First-principles data

Within r2SCAN, with faces that a learned potential relaxed and DFT didn't, NdBiOS2 [P4/nmm, #129] is found to have a formation energy of a 5 nm nanoparticle from MLIP-relaxed slabs (no DFT relaxation) of -1.770 eV per atom.